First-principles data

## an N dangling bond (backed by three Ga) near the interface of SiO2 on GaN(1-100), 0.9 Å into the GaN from interface 2
HSE06 results
remark: one site in one model; this method failed its lab check on Si and SiC
E_t − E_v (0/-1), GaN: 1.46 eV

## an N vacancy near the interface of Al2O3 on GaN(0001), 3.5 Å into the GaN from interface 2, the N face, (000-1), of GaN against Al2O3, at a site bonded to 4 Ga
HSE06 results
remark: one site in one model; not converged with the cell's size; this method missed its lab check
E_t − E_v (+3/+1), GaN: 0.66 eV
thermodynamic transition level (+3/+1), energy below the conduction band edge of GaN: 2.55 eV
+3/+1 trap level above the valence band edge of amorphous Al₂O₃: 2.14 eV
E_CBM(a-Al₂O₃) − ε(+3/+1): 3.30 eV

## N vacancy in the interfacial region of pseudomorphic Al₀.₂₅Ga₀.₇₅N on GaN(0001), interface 1: Ga-polar GaN(0001) in contact with Al₀.₂₅Ga₀.₇₅N, site 6.0 Å into Al₀.₂₅Ga₀.₇₅N with 1 Al and 3 Ga neighbours
TASK results
remark: one site in one model; a metastable level in HSE06; the same calculation in HSE06 missed its lab check
E_t − E_v (+3/+2), GaN: 0.34 eV
E_t − E_v (+2/+1), GaN: 0.00 eV

## interstitial H near the interface of Si3N4 on the polar faces of GaN, 0.0 Å into the amorphous Si3N4 from interface 2, the N face, (000-1), of GaN against Si3N4, bonded to 1 N at charge +1, bonded to 1 N at charge -1
TASK results
remark: one site in one model; a metastable level in HSE06; the H stays a proton, with its electrons on the stack's own atoms; the same calculation in HSE06 missed its lab check
E_t − E_v (0/-1), GaN: 0.41 eV